Sr3CaMn2O6 in Cm by PBE+U => max. atomic spin moment m_s 4.010 μ_B
Ga2B3N3As2 in Cm, P = 6 GPa by GGA-PBEsol => theoretical bandgap 0.37 eV
VPtTe4 in P2/m, P = 2 GPa by r2SCAN+rVV10 => near-Fermi-level density of states (DOS, window half-width ≈ 0.2 eV) 0.415 states/eV per atom, spin polarization near E_F 24.97 %, max. atomic spin moment m_s 1.834 μ_B
Ga3V3N8 in Pm, +1.5% uniaxial strain along [001] by GGA-PBEsol => longest center-to-vertex distance in the Ga coordination polyhedron 1.988 Å, average Poisson strain -0.437 %